First-principles data

Formula; Symmetry; System; Theory; Result
RuIrCu2Al8; C222, no. 21; neutral Cu_Al (next to 11 Al, 2 Cu and 2 Ru), simulation box of 36 atoms; r2SCAN meta-GGA; density of states within about 0.4 eV of the Fermi level 0.343 states/eV per atom
Ba3Sr5Mg; Imm2, no. 44; -; OFR2; density of states within about 0.4 eV of the Fermi level 1.321 states/eV per atom
TiPt2S2Se4; P-3m1, no. 164; neutral V_S, simulation box of 36 atoms; r2SCAN+D3(BJ); density of states within about 0.4 eV of the Fermi level 0.317 states/eV per atom
HfTiSe2Te2; P3m1, no. 156; I_Te (site 2 of 4), 1/12 substitution; vdW-DF2; density of states within about 0.4 eV of the Fermi level 0.479 states/eV per atom
Hf2ZrVS8; P2/m, no. 10; -; vdW-DF-cx; "density of states within about 0.4 eV of the Fermi level 0.301 states/eV per atom; spin polarisation near the Fermi level 78.69 %; largest spin moment on one atom 1.186 μB"
MnAu4Al2; I4/mmm; Mg substituting for Mn, 1 in 4; WC; "density of states within about 0.4 eV of the Fermi level 0.383 states/eV per atom; spin polarisation near the Fermi level -6.19 %; net spin moment of the cell 3.825 μB; largest spin moment on one atom 3.644 μB"
Sn2GeTe4; C2/m; -; AM05; density of states within about 0.4 eV of the Fermi level 0.395 states/eV per atom
CsAgCl3; I4/mmm, no. 139; neutral V_Ag (4-fold site), simulation box of 40 atoms; HSE06 hybrid DFT; density of states within about 0.4 eV of the Fermi level 0.240 states/eV per atom
TaPd9In2; I4/mmm, no. 139; -; BEEF-vdW; density of states within about 0.4 eV of the Fermi level 0.379 states/eV per atom
Ti3Fe; Cmcm, no. 63; neutral V_Ti (15-fold site), simulation box of 24 atoms; r2SCAN meta-GGA; density of states within about 0.4 eV of the Fermi level 1.136 states/eV per atom
LaZn3In; C2/m, no. 12; -; r2SCAN meta-GGA; density of states within about 0.4 eV of the Fermi level 0.424 states/eV per atom
TaRuCu2Pt2; Imm2, no. 44; -; HSE06 hybrid DFT; density of states within about 0.4 eV of the Fermi level 0.536 states/eV per atom